Calculated properties

According to DFT-r2SCAN, the hafnium molybdenum nitride Hf2MoN3 in P-3m1 has a density ρ of 12.36 g/cm³, a mean NN distance of 2.204 Å, a lattice constant a of 3.196 Å, a lattice parameter c of 7.520 Å and an average Hf-site bond length (6 nearest neighbors) of 2.230 Å.
At the DFT (LDA) level, LiBr2F in P4/mmm shows a density ρ of 3.828 g/cm³, a mean NN distance of 2.351 Å, a lattice constant a of 3.335 Å, a lattice parameter c of 7.245 Å and an average Li-site bond length (4 nearest neighbors) of 2.358 Å.
According to DFT-PBEsol, rock-salt KH has a density ρ of 1.539 g/cm³, a mean NN distance of 2.787 Å, a lattice constant a of 5.573 Å and an average K-site bond length (6 nearest neighbors) of 2.787 Å. Measurements on it find a density of 1470 kg/m³ (298 K) and a = 5.7 Å (B1).
According to DFT-PBEsol, LiScZr2O6 in C2/m has a density ρ of 3.822 g/cm³, a mean NN distance of 2.006 Å, a lattice constant a of 18.17 Å, a cell parameter along the b axis of 3.333 Å, a lattice parameter c of 12.42 Å and a conventional unit cell angle β of 130.2 deg.
At the DFT-PBEsol level, La2Hf2O7 pyrochlore shows a density ρ of 8.071 g/cm³, a mean NN distance of 2.148 Å, a lattice constant a of 10.71 Å and an average Hf-site bond length (6 nearest neighbors) of 2.084 Å. Experimentally, it has a density of 7.84 g/cm³ (pyrochlore) and a = 10.77 Å (pyrochlore).
At the DFT-r2SCAN level, SnPbSi in P3m1 shows a density ρ of 6.124 g/cm³, a mean NN distance of 2.666 Å, a lattice constant a of 4.245 Å, a lattice parameter c of 24.60 Å and an average Pb-site bond length (4 nearest neighbors) of 3.069 Å.
According to DFT-PBEsol, InBPAs in Pmm2 has a density ρ of 5.140 g/cm³, a mean NN distance of 2.196 Å, a lattice constant a of 3.584 Å, a cell parameter along the b axis of 3.687 Å, a lattice parameter c of 5.661 Å and an average B-site bond length (4 nearest neighbors) of 2.112 Å.
At the DFT-PBEsol level, pyrite-type PtP2 in Pa-3 shows a density ρ of 9.248 g/cm³, a mean NN distance of 2.254 Å, a lattice constant a of 5.694 Å and an average P-site bond length (4 nearest neighbors) of 2.338 Å. Measurements on it find a density of 9.238 g/cm³ (300 K) and a = 5.696 Å (pyrite type).
According to DFT-PBE, A7 Sb has a density ρ of 6.330 g/cm³, a mean NN distance of 2.951 Å, a lattice constant a of 4.379 Å, a lattice parameter c of 11.54 Å and a d_min(Sb–any atom) of 2.951 Å. When Sb (R-3m) is measured, the density is 6.68 g/cm³ (grey, 293 K) and a = 4.307, c = 11.273 Å (trigonal).
At the DFT-r2SCAN level, ZrSi3Ge4 in Cm shows a density ρ of 5.168 g/cm³, a mean NN distance of 2.448 Å, a lattice constant a of 13.82 Å, a cell parameter along the b axis of 3.853 Å, a lattice parameter c of 5.623 Å and a conventional unit cell angle β of 90.11 deg.
According to DFT-r2SCAN, Zn4SeTe3 in I-42m has a density ρ of 5.561 g/cm³, a mean NN distance of 2.541 Å, a lattice constant a of 6.003 Å, a lattice parameter c of 11.99 Å and an average Zn-site bond length (4 nearest neighbors) of 2.600 Å.
At the DFT-PBEsol level, rock-salt ZrC in Fm-3m shows a density ρ of 6.740 g/cm³, a mean NN distance of 2.334 Å, a lattice constant a of 4.668 Å and an average Zr-site bond length (6 nearest neighbors) of 2.334 Å. When it is measured, the density is 6.66 g/cm³ (face-centred cubic, ceramic) and a = 4.698 Å (cubic).
According to DFT-PBEsol, CsRbIn2BrCl5 in Imm2 has a density ρ of 3.542 g/cm³, a mean NN distance of 2.800 Å, a lattice constant a of 7.610 Å, a cell parameter along the b axis of 7.768 Å, a lattice parameter c of 11.18 Å and an average In-site bond length (6 nearest neighbors) of 2.747 Å.
According to DFT-PBEsol, the hafnium titanium nitride HfTi2N3 in P-3m1 has a density ρ of 8.732 g/cm³, a mean NN distance of 2.143 Å, a lattice constant a of 3.059 Å, a lattice parameter c of 7.423 Å and an average Ti-site bond length (6 nearest neighbors) of 2.135 Å.
At the DFT-PBE level, the indium gallium aluminum sulfide In2GaAlS6 in R3 shows a density ρ of 4.212 g/cm³, a mean NN distance of 2.472 Å, a lattice constant a of 6.417 Å and a lattice parameter c of 17.20 Å.
At the rev-vdW-DF2 level, the strontium tin sulfide SrSnS3 in R3m shows a density ρ of 4.166 g/cm³, a mean NN distance of 2.762 Å, a lattice constant a of 4.055 Å, a lattice parameter c of 25.41 Å and an average Sn-site bond length (6 nearest neighbors) of 2.758 Å.
At the DFT-PBEsol level, the scandium gallium oxide ScGa3O6 in P-3m1 shows a density ρ of 5.473 g/cm³, a mean NN distance of 1.958 Å, a lattice constant a of 3.218 Å, a lattice parameter c of 11.84 Å and an average first-shell bond length around the Ga site of 1.974 Å.
At the DFT (LDA) level, BeGeBi2 in R3m shows a density ρ of 7.765 g/cm³, a mean NN distance of 2.550 Å, a lattice constant a of 4.232 Å, a lattice parameter c of 20.66 Å and an average Bi-site bond length (4 nearest neighbors) of 2.610 Å.
According to PBE+D3(BJ), W3HfSe5Te3 in Pm has a density ρ of 9.365 g/cm³, a mean NN distance of 2.603 Å, a lattice constant a of 5.989 Å, a cell parameter along the b axis of 3.434 Å, a lattice parameter c of 13.00 Å and a conventional unit cell angle β of 90.37 deg.
At the DFT-PBE level, WTi3O8 in Cmmm shows a density ρ of 5.752 g/cm³, a mean NN distance of 1.965 Å, a lattice constant a of 6.604 Å, a cell parameter along the b axis of 6.726 Å, a lattice parameter c of 5.920 Å and an average Ti-site bond length (6 nearest neighbors) of 2.002 Å.
According to DFT-PBEsol, TaSiC2 in P3m1 has a density ρ of 7.972 g/cm³, a mean NN distance of 1.956 Å, a lattice constant a of 3.210 Å, a lattice parameter c of 21.77 Å and an average Ta-site bond length (4 nearest neighbors) of 2.061 Å.
According to PBE+D3(BJ), the titanium zirconium sulfide TiZrS4 in P-6m2 has a density ρ of 3.722 g/cm³, a mean NN distance of 2.505 Å, a lattice constant a of 3.432 Å, a lattice parameter c of 11.69 Å and an average Zr-site bond length (6 nearest neighbors) of 2.543 Å.
According to DFT-PBEsol, HfZrSi2O8 in Pmm2 has a density ρ of 6.597 g/cm³, a mean NN distance of 1.856 Å, a lattice constant a of 3.798 Å, a cell parameter along the b axis of 4.809 Å, a lattice parameter c of 6.254 Å and an average Si-site bond length (8 nearest neighbors) of 2.032 Å.
At the DFT-PBEsol level, HfGeO4 in I-4m2 shows a density ρ of 7.125 g/cm³, a mean NN distance of 1.928 Å, a lattice constant a of 3.811 Å, a lattice parameter c of 10.11 Å and an average Ge-site bond length (6 nearest neighbors) of 1.927 Å.